The (11-20) surface of RhCoPt2 (R-3m) (5.4 Å film) was studied in HSEsol, where its theoretical band gap equals 0.00 eV.
A sheet of Bi2Sb4STe8 (Cm) (1 layer) was studied in HSEsol+SOC, where its theoretical band gap equals 0.49 eV.
Within HSEsol, TaFeGe (P63mc) is found to have a theoretical band gap of 0.00 eV.
A (100)-oriented surface of AlBN₂ (#115) (4.2 Å slab) was studied in HSE12s, where its theoretical band gap equals 2.51 eV.
A (110)-oriented surface of ordered MgSe₀.₅Te₀.₅ (#122) (13.1 Å slab) was studied in DFT-HSE06, where its theoretical band gap equals 3.38 eV.
V₃Ag₂ (#139) was studied in HISS, where its theoretical band gap equals 0.00 eV.
Within HSEsol, VSnS₄ (#74) is found to have a theoretical band gap of 0.00 eV.
The (100) surface of AuCu2SiS4 (I-42m) (10.7 Å film) was studied in DFT-HSE06, where its theoretical band gap equals 0.00 eV.
Within DFT-HSE06, a (110)-oriented surface of Y₂NiF₈ (#12) (5.5 Å slab) is found to have a theoretical band gap of 6.24 eV.
NbV₃O₁₀ (#1) was studied in DFT-PBEsol (remark: doubtful: it relaxed to a cell whose proportions differ from the given one's by over 8%), where its theoretical band gap equals 1.47 eV.
Within vdW-DF3-opt1, a (112̄0)-oriented surface of BaPd₂Ge (#194) (10.9 Å slab) is found to have a theoretical band gap of 0.00 eV.
The (110) surface of MnGaB (Cmmm) (11.1 Å film) was studied in HSEsol, where its theoretical band gap equals 0.00 eV.